Calculated properties

compound	space group	case	method	result
bixbyite gadolinia	-	In_Gd center (site 1 of 2), on 1 of 16 sublattice sites	GGA-PBEsol	total magnetization of the cell 105 μB; maximum local spin moment 6.852 μB
Ta5W4Ru	P4/mmm	-	SevenNet-0 (machine-learned potential)	polycrystalline shear modulus in the Voigt-Reuss-Hill approximation 41.50 GPa; isotropic Young's modulus in the Voigt–Reuss–Hill (VRH) scheme 118.0 GPa; elastic constant C11 303.7 GPa; elastic constant C12 226.5 GPa; elastic constant C13 227.6 GPa; elastic constant C33 291.8 GPa
zirconium ruthenium germanide Zr4Ru7Ge6	Im-3m	neutral V_Ru center (12-fold site), cell size N_atoms = 34	r²SCAN+D3(BJ)-ATM	density of states within about 0.4 eV of the Fermi energy 0.525 states/eV per atom
tantalum indium boride Ta3InB2	P6_3/mmc	Hf_Ta center (3-fold site), on 1 of 18 sublattice sites	HSE06	density of states within about 0.4 eV of the Fermi energy 0.221 states/eV per atom